compound & space group & functional & mixing energy relative to NaBr and NaCl in the Fm-3m structure [meV atom⁻¹] \\
\hline
Na2BrCl & P4/mmm & LDA & 13.30 \\